Computed values

Formula & Symmetry & Method & Remark & Bulk modulus K [GPa] & experimental value \\
\hline
B2PSb & I-42d & GGA-PBEsol & - & 135 & - \\
MgNi$_2$Cu$_3$ & No. 191 & HSE06 hybrid DFT & - & 118 & - \\
ordered Mg$_{0.25}$Zn$_{0.75}$Se & No. 6 & PET-OMat-S (machine-learned potential) & - & 53 & - \\
MgMn₃SeSTe₂ & Pm, #6 & GGA-PBEsol & not the ground state & 39 & - \\
tetragonal scheelite bismuth orthovanadate & - & GGA-PBEsol & - & 138 & BiVO4 (C2/c): bulk modulus = 150 GPa \\
Mg$_6$HfO$_8$ & No. 225 & MACE-MPA-0 (machine-learned potential) & - & 125 & - \\
Cd2Si2P3As & C2 & r2SCAN meta-GGA & - & 80 & - \\
AgAl$_4$Si & No. 166 & PET-OMat-S (machine-learned potential) & - & 73 & - \\